{"formula": "α-cristobalite SiO2(101) with 4.9 single silanols per nm²", "case": "band of the bend of OH bonded to B (mixed with the B-O stretch of OH bonded to B; the 2nd highest in wavenumber of 3 such; one mode per cell) at the reacting site before the step B-O-H* + Hf(NMe2)4 → B-O-Hf(NMe2)3* + HNMe2 (earlier: BCl3 binds at O-H and loses Cl as HCl, then H2O replaces the grafted group's Cl with OH, releasing HCl (twice)), 1.6 nm² cell", "xc": "r2SCAN+rVV10", "remark": "not checked against measurements", "IR intensity per cell with the field normal to the surface [km/mol]": 13}
{"formula": "H/Si(110) (H-capped everywhere but the reacting site)", "case": "band of the Si-H stretch of SiH bonded to three Si (2 modes per cell) beside the reacting site before the step PH3(g) → PH2* + H* (at two bonded surface atoms (bare Ge and bare Ge)), 1.3 nm² cell", "xc": "rev-vdW-DF2", "remark": "not checked against measurements", "IR intensity per cell with the field normal to the surface [km/mol]": 25}